First-principles data

ωB97X-D3(BJ) run on gaseous SiFBr⁻, doublet, anion of: bromofluorosilylene finished: zero point energy (ZPE) = 0.074 eV
hybrid DFT (HSE06) run on O vacancy with 2 N in place of 2 O beside it near the interface of amorphous Al2O3 on amorphous In3GaZn2O8, distance from interface 1 into the amorphous Al2O3: 0.4 Å (remark: one site in one model) finished: net magnetic moment (spin only) in charge state +1 = 1 μ_B, largest Hirshfeld-projected spin on any one atom, an N atom, charge state +1 = 0.81 μ_B
HSE06 on r2SCAN geometries run on cubic GaAs (space group F-43m), C on Ga's site at the Ga core of the 90° Shockley partial, Burgers vector 1/6⟨112⟩, line along ⟨110⟩, glide plane (111), core structure: glide set, with the double-period reconstruction, one defect per 16.0 Å of line (remark: not checked against measurements) finished: ground-state charge of the core-segregated defect with EF at the middle of the band gap = 1 e, stable q (bulk site, EF − EV = Eg/2) = 1 e, charge transition level ε(+1/0) in the bulk, relative to the VBM = 1.20 eV, charge transition level ε(0/-1) in the bulk, relative to the VBM = 1.21 eV
ωB97M-V/SMD//B3LYP-D4 run on reaction of the OH⁻ anion with Si(OH)2F–OSi(OH)3 (model compound for SiO2) that cleaves the Si–O linkage in water, 4 additional explicit H₂O, etchant at 1 mol L⁻¹, associative reaction path (remark: this method missed its lab check) finished: Gibbs free energy of activation ΔG‡ at 25 °C for the greatest climb from the reactants or any previously reached minimum = 35.9 kJ/mol, log10(k_Eyring/s⁻¹) per bond at 25 °C with 1 mol/L etchant = 6.5
hybrid DFT (HSE06) run on β-Ga2O3, oxygen divacancy (Va_O–Va_O), O sites with 3 Ga ligands, mean bond length 1.91 Å, and 4 Ga ligands, mean bond length 2.01 Å, net spin moment 1 μB when the charge is +3 and 0 μB when it is +2, metastable geometry at charge +2 (remark: one charge is never the lowest (negative U); the pair isn't bound at some charges; such energies were too low in their lab check) finished: vertical emission energy for radiative electron capture at charge state +3 = 1.11 eV, vertical electron photoionization energy of the defect in charge state +2 = 3.84 eV
ωB97M-V//r2SCAN+rVV10 run on (001)-oriented SnF4 surface, ligand transfer F* + SiCl2(CH3)2 → Cl* + SiFCl(CH3)2, which hands Cl to a top Sn atom (originally bonded to 6 F), simulation cell with a 1.65 nm² cross-section parallel to the surface (remark: r2SCAN+rVV10 missed its lab check on barriers; a higher saddle may lie on the way) finished: activation barrier relative to the adsorbed state = 0.69 eV, energy of the transition state relative to the isolated reactants = 0.35 eV, energy barrier of the back reaction from the adsorbed products = 1.64 eV, effective barrier including desorption, defined as the largest rise from any state to a later state = 0.69 eV
transition-state theory on HSE06-D3(BJ)//r2SCAN+rVV10 run on methyl-functionalized amorphous SiO2 (model of SiOCH) with 2.8 Si-CH3/nm² and 1.4 OH/nm², reaction [C8H17O3P]H* + RuO4 → [C8H17O3P]ORuO2(OH)* at a full inhibitor layer of octylphosphonic acid (bound by OctPO3H2 + OH* → PC8H18O3* + H2O; 0.7 per nm²), A = 1.45 nm², P = 10 Pa (remark: not checked against measurements; its electronic state is in doubt; one patch of a glass that a learned potential made; the slab may have a lower form; with estimated vibrations) finished: Arrhenius activation energy of the reaction from the adsorbed state at 250 °C = 0.88 eV, log k (base 10, k in s⁻¹) for the surface reaction from the adsorbed state at 250 °C = 3.8, log10 kr (reverse reaction, kr in s⁻¹) at 250 °C = -11.7, log10 of the probability of reaction per gas-surface collision at 250 °C = -7.9
r2SCAN+SOC + Boltzmann transport with a constant mean free path run on tetragonal BaRu2P2 (space group I4/mmm), r²SCAN geometry (remark: not checked against measurements) finished: orbital magnetoresistance with the field perpendicular to the current (three-axis average, field × mean free path = 100 T nm) = 0.36 %, orbital magnetoresistance with the field perpendicular to the current (three-axis average, field × mean free path = 1000 T nm) = 23 %, longitudinal orbital MR (three-axis average, field × mean free path = 100 T nm) = 0.11 %, longitudinal orbital MR (three-axis average, field × mean free path = 1000 T nm) = 4.5 %
r2SCAN+rVV10 run on 2H-MoSe2 (P63/mmc) with Ta on 12.5% of the Mo sites (2.0×10²¹ cm⁻³), bulk layered crystal, periodic array of neutral dopants, at the undoped r2SCAN+rVV10 lattice, site symmetry -6m2 (remark: not checked against measurements; the moment in the relaxation may come from a coarse k-mesh) finished: M_tot per dopant = 0.37 μ_B
HSE06 on r2SCAN geometries run on low-density amorphous structure of InGaZnO4 at 4.75 grams per cubic centimetre, In atom (neighbours O at 2.08, 2.12, 2.19, 2.28, 2.37 and 2.37 Å; nearest metal Zn at 3.13 Å; 2.61 Å from the defect) at interstitial H (charge +1; as a hydroxyl; nearest metals In at 2.6 Å, In at 2.6 Å, Zn at 2.8 Å, In at 2.8 Å and Zn at 3.0 Å) (remark: such values missed their lab check, which had only other elements; a learned potential made the glass) finished: ¹¹⁵In quadrupolar coupling constant C_Q = -298 MHz, asymmetry parameter of the nuclear quadrupole interaction = 0.43
ωB97M-V//ωB97X-D3(BJ) run on appearance of Cl⁺ from gaseous CuClBr under electron impact (co-products: CuBr + 2 e⁻) (remark: not checked against measurements; the double hybrid and the other functionals disagree) finished: thermochemical threshold at 0 K = 15.51 eV
harmonic transition-state theory on r2SCAN+rVV10//rev-vdW-DF2 run on surface reaction AlF2_ads → AlF_ads + F_ads on single-crystal Rh(111) (remark: the same calculation in rev-vdW-DF2 missed its lab check on barriers; the slab's lower magnetic state isn't used) finished: log₁₀ of the forward rate constant kf (s⁻¹) at 200 °C = -0.5, log₁₀ of the forward rate constant kf (s⁻¹) at 300 °C = 1.8, log₁₀ of the forward rate constant kf (s⁻¹) at 400 °C = 3.4, log₁₀(k_−1/s⁻¹), reverse step, per site with θ = 1 for each reacting adsorbate, T = 300 °C = 10.7